HSE12 predicts that Mg3Mn3Se4Te2 (P3m1) (on the lattice of Mg3Zn3Se4Te2) has a theoretical band-gap energy of 1.82 eV.
PET-OMat-S (machine-learned potential) gives CaLuRh2 intermetallic (P4/mmm, no. 123) an enthalpy of formation of -0.68 eV atom⁻¹.
Stillinger-Weber (force field) gives Cd2Zn3S4Se (R3m, no. 160) a second-order elastic constant C44 of 31.37 GPa, a Poisson's ratio (Voigt–Reuss–Hill average) of 0.298, a polycrystalline longitudinal sound velocity of 5.203 km/s, a polycrystalline shear wave velocity of 2.791 km/s and an elastic-constant Debye temperature TD of 329.8 K.
r²SCAN gives TiRh intermetallic (Cmcm, no. 63) a mean density of states in a window of roughly ±0.4 eV centred on EF of 0.903 states/eV per atom.
vdW-DF-cx gives Cu2GeS4 (I-42m, no. 121) a mean density of states in a window of roughly ±0.2 eV centred on EF of 0.779 states/eV per atom.
r²SCAN gives SrSnV2O8 (P-3m1) (-1.5% biaxial strain in the (11-20) plane) (remark: without LO-TO splitting) a highest phonon wavenumber at q = 0 (without LO–TO splitting) of 988 cm⁻¹.
PET-OMat-S (machine-learned potential) gives WNb5 intermetallic (Cmmm, no. 65) an enthalpy of formation of 0.00 eV atom⁻¹.
MACE-MPA-0 (machine-learned potential) predicts that Mg2Hg3S4Te (R3m, no. 160) has a second-order elastic constant C44 of 12.43 GPa, a Poisson's ratio (Voigt–Reuss–Hill average) of 0.342, a polycrystalline longitudinal sound velocity of 3.434 km/s, a polycrystalline shear wave velocity of 1.683 km/s and an elastic-constant Debye temperature TD of 185.6 K.
r²SCAN gives NbMo3CN (Imm2, no. 44) a theoretical band-gap energy of 0.00 eV.
PET-OMAD-S (machine-learned potential) predicts that TiMoPt2Al4 intermetallic (Pmmm, no. 47) has a bulk elastic modulus of 166 GPa.
AM05 gives ZnAu2Al intermetallic (P4/mmm, no. 123) a mean density of states in a window of roughly ±0.2 eV centred on EF of 0.216 states/eV per atom and a ⟨vF⟩ of 13.23 10⁵ m/s.
r²SCAN predicts that LaRhGa intermetallic (Amm2, no. 38) has a volume per atom of 22.6 Å³/atom.
HSE gives zinc hafnium nitride (ZnHfN2) (R-3m, no. 166) (remark: without LO-TO splitting) a highest phonon wavenumber at q = 0 (without LO–TO splitting) of 659 cm⁻¹.
DD-RSH-CAM+SOC predicts that SrI2 (P-62m) has a theoretical band-gap energy of 4.57 eV.
r²SCAN+D3(BJ) gives As2Te5 (C2/m) (remark: without LO-TO splitting) a highest phonon wavenumber at q = 0 (without LO–TO splitting) of 208 cm⁻¹.
PET-OMat-S (machine-learned potential) gives Hf2Al intermetallic (I4/mcm, no. 140) an enthalpy of formation of -0.26 eV atom⁻¹.
vdW-DF-cx predicts that magnesium lead selenide (MgPbSe2) (P-3m1, no. 164) has a volume per atom of 25.3 Å³/atom.
GFN1-xTB (tight binding) gives Nb3SeS5 (R3) (remark: doubtful: it relaxed to a cell whose proportions differ from the given one's by over 8%) a mean density of states in a window of roughly ±0.2 eV centred on EF of 1.072 states/eV per atom, a second-order elastic constant C11 of 40.04 GPa, a second-order elastic constant C12 of 50.40 GPa, a second-order elastic constant C13 of 50.09 GPa, a second-order elastic constant C33 of 160.3 GPa and a second-order elastic constant C44 of -3.40 GPa.
r²SCAN+D3(BJ)-ATM gives Zn2HfO4 (C2/m) an ε∞ (isotropic average) of 3.923 and a static refractive index n(0) averaged over directions of 1.981.
OFR2 predicts that calcium tungsten nitride (Ca3W2N6) (I4/mmm, no. 139) has a mean density of states in a window of roughly ±0.4 eV centred on EF of 0.091 states/eV per atom.
r²SCAN predicts that rubidium gold sulfide (RbAuS) (P-6m2, no. 187) (on the lattice of RbAgS) has a mean density of states in a window of roughly ±0.2 eV centred on EF of 0.062 states/eV per atom.
GGA-PBEsol gives Cs3NaAu4 (Pm-3m) an average electron effective mass of 0.29 m_0.
GGA-PBEsol predicts that barium palladium gold phosphide (Ba2PdAuP2) (P-6m2, no. 187) has a bulk elastic modulus of 72 GPa.
HSE gives magnesium selenide (MgSe) (P4_2/mnm, no. 136) a theoretical lowest direct band-gap energy E_dir of 3.634 eV. Experiment gives MgSe (zinc blende, F-43m) a band gap of 4.05 eV (300 K).